AgAu$_{5}$Si (P4/mmm) was studied in r²SCAN, where its energy of formation equals 0.0 eV per atom.
Ta$_{2}$CrFe (P4/mmm) was studied in r²SCAN, where its energy of formation equals 0.0 eV per atom.
Within r²SCAN, Sr$_{5}$Sn$_{4}$ (C2/m) is found to have an energy of formation of -0.8 eV per atom.
Within r²SCAN, Y$_{2}$Mo$_{4}$Ga$_{3}$C$_{3}$ (C2/c) is found to have an energy of formation of -0.4 eV per atom.
Within r²SCAN, La$_{2}$AlCrS$_{6}$ (P2$_{1}$/c) is found to have an energy of formation of -1.8 eV per atom.
Within r²SCAN, VNi$_{12}$As$_{3}$ (P4/mmm) is found to have an energy of formation of -0.1 eV per atom.
AcInSn$_{2}$Br$_{8}$ (P$\bar{1}$) was studied in r2SCAN+rVV10, where its energy of formation equals -1.2 eV per atom.
Sr3Th2PuN6 (C2/m) was studied in r²SCAN, where its energy of formation equals -1.4 eV per atom.
Sr$_{5}$Rh$_{2}$Bi (I4/mcm) was studied in r²SCAN, where its energy of formation equals -0.5 eV per atom.
Within r²SCAN, Ba$_{2}$PbUO$_{6}$ (Fm$\bar{3}$m) is found to have an energy of formation of -2.8 eV per atom.
Within r²SCAN, Y$_{2}$Ni$_{4}$Ge$_{3}$Si (P$\bar{4}$m2) is found to have an energy of formation of -0.7 eV per atom.
Within r²SCAN, Mg$_{5}$Ni$_{3}$ (C2/c) is found to have an energy of formation of 0.0 eV per atom.